Simulation summary

formula	system	functional	remark	out-of-plane IR intensity per cell [km/mol]
(101)-oriented alpha-cristobalite SiO$_{2}$ with 4.9 Q3 Si-OH surface sites per nm²	band of the Si-O stretch of OH bonded to Hf and Si (one mode per cell) at the reacting site after the step O-HfI3* + H2S → O-HfI2(SH)* + HI (earlier: HfI4 binds at O-H and loses I as HI), 1.6 nm² cell	DFT-PBEsol	not checked against measurements; the product may have lower forms	57